Crystal & System & Method & Remark & Quadrupole interaction constant C_Q of the ⁷¹Ga nucleus [MHz] \\
\hline
amorphous InGaZnO_x (In/Ga/Zn molar ratio 2/2/1) & Ga atom (bonded to 4 O; 2.84 Å from the defect) at interstitial H (charge +1; as a hydroxyl; nearest metals Ga at 2.4 Å, Zn at 2.6 Å, In at 2.7 Å, Ga at 2.8 Å and In at 2.9 Å) & HSE06 on r²SCAN geometries & such values missed their lab check; a learned potential made the glass & 23.8 \\